Calculated properties

Nb (Im-3m), B migration by the interstitial mechanism, path: the lowest for long-range travel by r²SCAN (remark: an unconfirmed saddle; the same calculation in PBEsol missed its lab check) → migration volume ΔVm = ∂Em/∂P 0.3 Å^3, strain derivative of the migration barrier for biaxial strain in the (110) plane (tensile positive), minimum over orientations -48 meV/%, strain derivative of the migration barrier for biaxial strain in the (110) plane (tensile positive), maximum over orientations 91 meV/%, smallest signed change in migration barrier per unit tensile strain over all orientations, uniaxial stress along [100] -50 meV/%, highest change in migration barrier per unit tensile strain over all orientations, uniaxial stress along [100] 97 meV/%
α-cristobalite SiO₂(101) surface with 4.9 single silanol groups per nm², band of the antisymmetric C-H stretch of CH3 bonded to O (2 modes per cell) at the reacting site after the step O-H* + Hf(MeCp)2Me(OMe) → O-Hf(MeCp)2(OMe)* + CH4, A_cell = 1.6 nm² by GGA-PBEsol (remark: not checked against measurements; the product may have lower forms) → IR intensity per cell with the field normal to the surface 4.7 km/mol
charge-compensated Ca-doped tetragonal HfO₂ (P42/nmc) with Ca on 9.38% of cation sites and vacancies on 4.69% of O sites, no applied stress, one SQS realization with cell contents Hf₂₉Ca₃O₆₁ by HSE (remark: the same calculation in r2SCAN+rVV10 missed its lab check; the tetragonal cell is distorted, and is tetragonal only on average; the cell is held, and may deform if free; nearer to cubic than to tetragonal) → direction-averaged clamped-strain static permittivity 23.4, smallest principal component of the clamped static dielectric tensor 19.9, intermediate principal low-frequency dielectric constant at constant strain, ionic plus electronic 23.8, largest principal static εr at constant strain 26.5
monoclinic ZnGaInO₄ (#10), In vacancy (VIn), cation-ordered structure, In site coordinated by 6 O, average distance 2.19 Å, total magnetic moment 2 μB for q = -1 and 1 μB for q = -2 by r2SCAN + one-dimensional multiphonon theory with HSE06 coupling (remark: one charge is never the lowest (negative U); from an extrapolated curve; near or past the s-wave limit, so it only shows fast capture; such values missed their lab check badly, and real capture can be far faster) → σp(T = 300 K) for direct multiphonon capture of a hole at a defect of charge -2 4e-14 cm²
formation of a rearranged HfCl₂(OCH₂CF₃)⁺ ion via e⁻ + HfCl₃(OCH₂CF₃) → HfCl₂(OCH₂CF₃)⁺ + Cl + 2e⁻ in the gas phase by B2GP-PLYP-D3(BJ)//ωB97X-D3(BJ) (remark: not checked against measurements) → reaction threshold energy from thermochemistry at 0 K 11.97 eV
amorphous Si3N4 with 4.3 NH2 and 4.3 NH per nm², etch step (*N)3Si(NH2) + H2O(g) → (*N)3Si(OH) + NH3(g) (H2O replacing NH2), at the Si that starts bonded to N at 1.73, N at 1.73, N at 1.79 and N at 1.79 Å, whose 1.73 Å bond breaks, 1.16 nm² cell by r2SCAN+rVV10 (remark: not checked against measurements; one patch of a glass that a learned potential made; one site of one small amorphous model; the surface is metastable, as it has a lower form) → reactant adsorption energy (negative if bound) -0.77 eV
Si(100)(2×1) with two H atoms per dimer (one on each Si), etch step H2O2(g) → H2O (near the surface, with no covalent bond to it) + O (on the site's own Si and its neighbour Si), with the surface's Si-Si parted (the first reaction of H2O2 near the Si-O back bond of (*O)(*Si)(*SiH)SiH; O inserted in one of its back bonds), 1.18 nm² slab model by r2SCAN+rVV10 → outward dipole moment of the cell at the TS relative to the unreacted surface -0.08 e Å, Hirshfeld partial charge on the reacting silicon in the transition state 0.26 e, dipole change Δμ per cell along the outward surface normal (adsorbed-product state minus starting surface) 0.07 e Å
self-trapped holes (a peroxide at charge +2) in amorphous In-Ga oxide (In:Ga = 1:1), on atoms within a few Å of an O site at the top of the valence band, originally bonded to Ga at 1.91 Å, In at 2.04 Å, In at 2.13 Å by HISS (remark: a learned potential made the glass; not checked against measurements, and a related check on crystals missed; a single hole may be bound too weakly; one site in one model) → (2+/1+) thermodynamic transition level below the conduction band edge 2.41 eV, (1+/0) thermodynamic transition level below the conduction band edge 2.42 eV, (2+/1+) thermodynamic transition level above the valence band edge 1.38 eV, (1+/0) thermodynamic transition level above the valence band edge 1.36 eV
amorphous InGaZnO_x (In/Ga/Zn molar ratio 4/1/1), O atom (bonded to 2 In and 1 Ga; 2.92 Å from the defect) at interstitial H (charge -1; as a hydroxyl; nearest metals Zn at 2.3 Å, Ga at 2.5 Å, In at 2.5 Å, Zn at 2.7 Å and Ga at 2.8 Å) by r²SCAN (remark: such values missed their lab check; a learned potential made the glass; it may ionize in a larger cell; metals trap two of the electrons, and in HSE06 such forms are almost never as stable as charge +1) → electric quadrupole coupling constant C_Q of the O-17 nucleus 4.63 MHz, EFG asymmetry parameter η 0.57
monoclinic HfO₂ (#14), Sr on the Hf site (SrHf), total magnetization (μB): 2 for q = +2, 1 for q = +1, metastable minimum for q = +2 by HISS (remark: such values missed their lab check) → vertical photoluminescence energy for electron capture at charge +2 4.30 eV
gas-phase reaction W(NtBu)2Me2 → W(NtBu)2Me + Me by PBE0-D3(BJ) → enthalpy of bond dissociation at 298 K 326.6 kJ mol⁻¹, entropy change of the reaction at 298 K and 1 bar 170 J/(mol K)
reaction WHCl₅⁺(g, rearranged) → WHCl₄(g) + Cl⁺(g) by ωB97M-V//ωB97X-D3(BJ) (remark: not checked against measurements) → ΔE of dissociation at 0 K 7.71 eV
clean (010) face of orthorhombic NiSi (Pnma, shortest axis b), surface Ni atom (bonded to 4 Si, and to C and Mo of the adsorbate; 0.1 Å above the adsorbate-free surface's top heavy atom) beside intact adsorbed Mo(CO)6, adsorption density 0.89 nm⁻² by PBEsol ΔSCF on r2SCAN+rVV10 geometries (remark: its lab check passed, but had no case like this; the thin slab distorts; the surface is metastable, as it has a lower form; its calibration, in a metal, may not carry over; at best metastable, as a reacted form is lower; a bond of the surface opens) → Ni 2p3/2 BE (vs. EF, one-point calibration to experiment) 853.12 eV
amorphous InGaZnO_x (In/Ga/Zn molar ratio 1/2/1), O atom (bonded to 1 In, 1 Ga and 1 Zn; 3.82 Å from the defect) at interstitial H (charge +1; as a hydroxyl; nearest metals Zn at 2.3 Å, Ga at 2.5 Å, In at 2.7 Å, Zn at 2.8 Å and Ga at 3.0 Å) by r²SCAN (remark: such values missed their lab check; a learned potential made the glass; includes a lasting rearrangement of the glass) → electric quadrupole coupling constant C_Q of the O-17 nucleus 5.07 MHz, EFG asymmetry parameter η 0.52
bare ruthenium(0001), reaction [C5H14NSi]* + Ta(NMe2)5 → NMe2* + [C5H14NSi]Ta(NMe2)4* (Ta(NMe2)5 = pentakis(dimethylamido)tantalum) at a full inhibitor layer of (dimethylamino)trimethylsilane (bound by SiMe3(NMe2) → SiC5H14N* + ½ H2; 1.9 per nm²), slab cell with a surface area of 1.57 nm² by rev-vdW-DF2//r2SCAN+rVV10 (remark: not checked against measurements; from a constrained structure, not a true saddle) → saddle-point energy relative to the isolated reactants 2.89 eV, activation energy Ea referenced to the adsorbed state 3.43 eV
bare hexagonal La2O3(0001), Cl atom (in Cl3Hf; bonded to Hf, and to La of the surface) of the adsorbed product of the step HfCl4 → HfCl3* + Cl*, coverage 0.83 per nm² by r2SCAN on r2SCAN+rVV10 geometries (remark: the product may have lower forms; a little less sure, as it converged slowly) → final-state Bader charge of Cl, including the core-hole charge 0.04 e, screening electrons gained by the adsorbate with the core hole (Bader count, which overstates charge transfer) 0.21